Calculated properties

formula, symmetry, theory, remark, ΔEf [eV/atom]
rhodium diantimonide (RhSb₂), P2₁/c, PBEsol, doubtful: it includes the strain energy of another functional's geometry, -0.41
HLaS, P-6m2, LDA, -, -1.74
ordered GaAs₀.₄Sb₀.₆, I-4m2, LDA, doubtful: it includes the strain energy of another functional's geometry, -0.18
intermetallic TaPtCu₂, Pmmn, LDA, doubtful: it includes the strain energy of another functional's geometry, -0.26